Ru(0001) (clean) vs. a-HfO<sub>2</sub> (6.7 OH nm⁻²), initial uptake of bis(2,4-dimethylpentadienyl)ruthenium with no inhibitor, precursor supplied at 10 Pa
functional: transition-state theory on r2SCAN+rVV10 (no better than guessing on published processes)
remark: this method missed its lab check on sticking probabilities; first steps on ideal surfaces, not a film's selectivity; one patch of a glass that a learned potential made; this approach missed its lab check on selectivity; uptake on HfO2 is rough; uptake on Ru(0001) may be too high
log10 of the ratio of the uptake rate on Ru(0001) to that on HfO<sub>2</sub> at 250 °C: 6.3
log10 of the ratio of the uptake rate on Ru(0001) to that on HfO<sub>2</sub> at 350 °C: 6.1